Calculations on a neutral tantalum vacancy defect (VTa) in Ta4N3 (space group I4/mmm, tetragonal) (an ordered alloy, rich limits set by the pure elements or spontaneous vacancies, ignoring other compounds) with optB86b-vdW on r2SCAN geometries (remark: not checked against measurements) yield a formation energy (Ta-rich) of 0.79 eV and a formation energy (N-rich) of 0.00 eV. With RPBE//rev-vdW-DF2, we obtain for NH adsorbed on the Rh(111) surface with 7.9 preadsorbed NH per nm² (1.01 nm² cell) (remark: the same calculation in rev-vdW-DF2 missed its lab check on clean surfaces) a formation energy (against NH3(g) and H2(g)) of 1.93 eV and a change in adsorption energy from the clean surface (positive if weaker) of 1.66 eV. Calculations on an interstitially incorporated N2 molecule in amorphous indium-gallium oxide (In:Ga molar ratio of 1:5) (mean over sites beside voids, Fermi level at the conduction band minimum, against N2 gas) with DD-PBE0 (remark: a learned potential made the glass; not checked against measurements; without dispersion) yield a formation energy (charge 0) of 1.32 eV. With HSE06, we obtain for oxygen interstitial defect in a-In-Ga-O, In/Ga = 3/1 (at a site where it rests at charge 0 as a peroxide ion, with O bonded to In at 2.12 Å, In at 2.24 Å, and O bonded to In at 2.20 Å, In at 2.28 Å, Fermi level at the conduction band minimum, against ½O2) (remark: a learned potential made the glass; not checked against measurements, and a related check on crystals missed; a single hole may be bound too weakly; one site in one model) a formation energy (charge -1) of 0.89 eV. With optB88-vdW//rev-vdW-DF2, we obtain for CH3N(CH)CHCH(O)N(CH3)CH3* on Co(0001) (remark: the same calculation in rev-vdW-DF2 missed its lab check) a formation energy (against CH4(g), NH3(g), H2O(g) and H2(g)) of 5.89 eV. Calculations on COOH adsorbed on Si-terminated Mo5Si3(110) with r2SCAN+rVV10//rev-vdW-DF2 (remark: the same calculation in rev-vdW-DF2 missed its lab check) yield a formation energy (against H2O(g), CH4(g) and H2(g)) of 1.37 eV. With RPBE//rev-vdW-DF2, we obtain for MoI2/t-MoSi2(112) (Si-terminated) (remark: the same calculation in rev-vdW-DF2 missed its lab check) a formation energy (against Mo(s), HI(g) and H2(g)) of -2.78 eV. Calculations on Mo(PF)F* on Mo(110) with RPBE//rev-vdW-DF2 (remark: the same calculation in rev-vdW-DF2 missed its lab check) yield a formation energy (against Mo(s), HF(g), PH3(g) and H2(g)) of -2.43 eV. Calculations on TiH(N(CH3)2)2Cl adsorbed on Al-terminated γ-TiAl(110) with optB88-vdW//rev-vdW-DF2 (remark: the same calculation in rev-vdW-DF2 missed its lab check) yield a formation energy (against Ti(s), CH4(g), NH3(g), HCl(g) and H2(g)) of -1.47 eV. With DD-PBE0, we obtain for O at an interstitial site in amorphous In-Ga-Zn oxide (In:Ga:Zn = 4:2:3 at. ratio) (at a site where it rests at charge 0 as a peroxide ion, with O bonded to Ga at 1.92 Å, Zn at 2.08 Å, and O bonded to Zn at 1.94 Å, Zn at 1.99 Å, Fermi level at the conduction band minimum, against ½O2) (remark: a learned potential made the glass; not checked against measurements, and a related check on crystals missed; a single hole may be bound too weakly; one site in one model) a formation energy (charge -1) of 0.30 eV. With HSE06, we obtain for amorphous indium zinc oxide (2:1 In:Zn) with one O replaced by F (at an O site originally bonded to Zn at 1.96 Å, Zn at 2.04 Å, In at 2.13 Å, In at 2.20 Å, Fermi level at the conduction band minimum, against ½F2 and ½O2) (remark: a learned potential made the glass; not checked against measurements; one site in one model) a formation energy (charge +1) of -1.25 eV. With r²SCAN, we obtain for O-vacancy defect near the interface of an amorphous HfO2 film on amorphous InGa3Zn2O8 (5.0 Å into the amorphous InGa3Zn2O8 from interface 2, at a site bonded to 2 Ga + 1 In, Fermi level at the VBM of amorphous InGa3Zn2O8, against O2 molecules) (remark: one site in one model; not checked against measurements) a formation energy (charge 0) of 4.01 eV.